Calculated properties

Q: What does HSE06 give for LiBe<sub>2</sub>BO<sub>4</sub> (space group No. 82)?
A: The calculated minimum direct band gap is 8.52 eV.

Task: estimate the HSE06 result for Cd2SbAs3 (space group C2).
Answer: calculated minimum direct band gap 1.38 eV